First-principles data

## LiVMoF6 (P42nm)
r2SCAN+rVV10 results
net magnetic moment μ: 0.00 μB per atom

## Tb2PtAuZn2 (Pmc21)
PBE results
remark: 4f moments left out
net magnetic moment μ: 0.00 μB per atom